First-principles data

compound & case & functional & remark & result \\
\hline
substitutional N on the O site in amorphous In-Ga-O (In:Ga = 2:1) & 4-fold O site, pre-defect distances 1.92/1.93 Å to Ga and 2.12/2.17 Å to In & DFT-r2SCAN & a learned potential made the glass; not checked against measurements, and a related check on crystals missed; one site in one model & reaction energy of filling the O vacancy (negative if favourable) (from ½N2, charge 0 when empty and -1 when filled, Fermi level at the conduction band minimum) -0.20 eV; reaction energy of filling the O vacancy (negative if favourable) (from ½N2, charge +2 when empty and -1 when filled, Fermi level at the conduction band minimum) 0.68 eV \\
the reaction SiF* + H* → HF* + Si* on Ni/Si-terminated NiSi(111) & - & RPBE//rev-vdW-DF2 & not checked against measurements & reaction energy (each species adsorbed separately) 1.65 eV \\